Computed values

Al in I4/mmm, Be substituting for Al, 1 in 36
functional: HISS
average DOS within approximately ±0.4 eV of the Fermi level: 0.298 states/eV per atom

Ni2AlP in P21/c
functional: r2SCAN+rVV10
average DOS within approximately ±0.4 eV of the Fermi level: 0.303 states/eV per atom